Calculated properties

Q: What does PBE0@PBE give for a freestanding sheet of ordered WS₁.₅Se₀.₅ (+1% biaxial strain in its plane) (remark: doubtful)?
A: The IP is 6.4 eV.

Task: estimate the rSCAN result for a sheet of HfZrSe4.
Answer: IP 5.8 eV